First-principles data

Q: What does r2SCAN+rVV10 give for PtNiO4 (#164) (4:4 superlattice)?
A: The hole effective mass (harmonic mean over directions) is 2.548 mₑ.

Q: What does GGA-PBEsol give for Gd2VAsO8 (I-4m2) (1 + 1 superlattice) (remark: doubtful)?
A: The hole effective mass (harmonic mean over directions) is 2.443 mₑ.

Task: estimate the HSE06 hybrid DFT result for wurtzite-derived Zn2SbN3.
Answer: hole effective mass (harmonic mean over directions) 0.371 mₑ

Task: estimate the TASK result for SnGaBaH (#156).
Answer: hole effective mass (harmonic mean over directions) 0.081 mₑ

Q: What does GGA-PBEsol give for BiPdCs2Sb (#12) (2:2 superlattice)?
A: The hole effective mass (harmonic mean over directions) is 0.964 mₑ.

Task: estimate the r2SCAN meta-GGA result for Ge4N4SO (#8).
Answer: hole effective mass (harmonic mean over directions) 2.082 mₑ

Task: estimate the GLLB-SC result for Ca2Ba2SeSTe2 (#6) (1:1 superlattice).
Answer: hole effective mass (harmonic mean over directions) 0.543 mₑ

Q: What does MS0 give for Zn2TeSe (#122)?
A: The hole effective mass (harmonic mean over directions) is 0.264 mₑ.

Q: What does WC give for Ca2GeSiN4 (I-4) (remark: doubtful)?
A: The hole effective mass (harmonic mean over directions) is 1.273 mₑ.

Q: What does rev-vdW-DF2 give for AgC2N3 (#63) (remark: doubtful: it relaxed to a cell whose proportions differ from the given one's by over 8%)?
A: The hole effective mass (harmonic mean over directions) is 1.352 mₑ.

Q: What does GGA-PBEsol give for Na2K2PoTe (#99) (1:1 superlattice) (remark: doubtful)?
A: The hole effective mass (harmonic mean over directions) is 0.554 mₑ.

Q: What does GGA-PBEsol give for Ba2KCsSb2 (#187) (2:2 superlattice)?
A: The hole effective mass (harmonic mean over directions) is 0.149 mₑ, the Hill-averaged shear modulus G_H is 15.26 GPa, the Young's modulus (Voigt–Reuss–Hill average) is 37.73 GPa, the Poisson's ratio (Voigt–Reuss–Hill average) is 0.236, the v_L (polycrystal) is 2.994 km s⁻¹ and the transverse sound velocity v_t of the polycrystalline aggregate is 1.760 km s⁻¹.

Task: estimate the r2SCAN meta-GGA result for Cs2BiSbTe4 (Pm) (2 + 2 superlattice).
Answer: hole effective mass (harmonic mean over directions) 1.323 mₑ

Task: estimate the HSE06 hybrid DFT result for AgCuBa2Sb2 (#164) (2:2 superlattice).
Answer: hole effective mass (harmonic mean over directions) 0.124 mₑ

Q: What does GGA-PBEsol give for Rb2Al2AsP (P2/c) (2 + 2 superlattice)?
A: The hole effective mass (harmonic mean over directions) is 0.442 mₑ.

Task: estimate the r2SCAN meta-GGA result for Rh2K2SeS3 (#8).
Answer: hole effective mass (harmonic mean over directions) 1.357 mₑ